Calculations on the reaction HfCl4 → HfCl3* + Cl* at a full inhibitor layer of benzoic acid (bound by PhCOOH + OH* → C7H5O2* + H2O; 5.0 per nm²), less one molecule per cell, on OH-terminated amorphous HfO$_{2}$ (6.7 OH nm⁻²) (1.19 nm² supercell, gas pressure 10 Pa) with transition-state theory on HSE06-D3(BJ)//r²SCAN+rVV10 (remark: not checked against measurements; from a constrained structure, not a true saddle; one patch of a glass that a learned potential made; the top may be a constrained point on the way into the layer; with estimated vibrations) yield a log10 of the surface reaction rate constant relative to the adsorbed state, k in s⁻¹, T = 250 °C of 5.0.
Calculations on the reaction Hf(MeCp)2Me2 → C14H19Hf* + H* (by C-H scission, on the surface's metal atoms; Hf(MeCp)2Me2 = dimethylbis(methylcyclopentadienyl)hafnium) on clean (100)-oriented TiN surface (cell footprint 1.78 nm²) with r²SCAN+rVV10 yield a Bader partial charge on the reacting C atom in the transition-state structure of -0.40 e and a Bader partial charge on the reacting H atom in the transition-state structure of -0.26 e.